Computed values

glassy InGaZnO4, O atom (neighbours Ga at 1.87 Å (which has 4 O), Zn at 1.90 Å (4 O), In at 2.10 Å (5 O)), undefected host, quenched structure no. 2, broadening width 1 eV, energies corrected to reproduce the experimental peak in ZnO / LAK with a full core hole on r2SCAN geometries (remark: such values missed their lab check; a learned potential made the glass) / onset energy of the oxygen K-edge NEXAFS spectrum at the 0.25 Mb level: 531.83 eV / normalized first moment of the O K-edge XAS spectrum over 528–548 eV: 538.58 eV / oxygen K-edge absorption peak energy (1st of 2 peaks): 534.7 eV / O K-edge XAS peak position (peak 2 of 2): 538.0 eV